DFT results

With hybrid DFT (HSE06), we obtain for Pt$_{3}$Ag$_{5}$ intermetallic (R$\bar{3}$m, no. 166) a density of electronic states g(E) within roughly 0.4 eV on either side of the Fermi level of 0.298 states/eV per atom.
With hybrid DFT (HSE06), we obtain for NdScGe (neodymium scandium germanide) (I4/mmm, no. 139) a density of electronic states g(E) within roughly 0.2 eV on either side of the Fermi level of 0.278 states/eV per atom, a spin polarization around the Fermi energy of 64.05 % and a maximum site-projected spin moment of 3.307 μB.
With DFT (r2SCAN), we obtain for a neutral Cu vacancy in Cu2CdSnS3Se (Cm) (32-atom cell) an average displacement of first-nearest-neighbor atoms away from the defect site of -0.027 Å and a maximum host-atom displacement of 0.147 Å.
Calculations on a Ru atom occupying a Be lattice site in wurtzite beryllium oxide (P6$_{3}$mc, no. 186) (5.56% Ru) with HLE17 yield a total magnetic moment per cell of 2 μB and a maximum site-projected spin moment of 1.612 μB.
With optB88-vdW, we obtain for CrMn$_{2}$Ni intermetallic (P4/mmm, no. 123) (remark: doubtful) a theoretical band gap of 0.00 eV.
With r²SCAN+D3(BJ)-ATM, we obtain for a sheet of zirconium disulfide (R$\bar{3}$m, no. 166) (2 layers) a conduction band minimum below the vacuum level of 5.36 eV.
Calculations on a Si atom occupying an Al lattice site (next to 6 Al, 6 Ni and 2 Pt) in PtNi$_{2}$Al$_{3}$ intermetallic (Pmmm, no. 47) (1 in 12) with r²SCAN+SOC yield a density of electronic states g(E) within roughly 0.4 eV on either side of the Fermi level of 0.387 states/eV per atom.
With DFT-PBEsol, we obtain for the ordered CuS$_{0.5}$Te$_{0.5}$(110) surface (I$\bar{4}$2d, no. 122) (7.7 Å film) a work function Φ of 5.33 eV.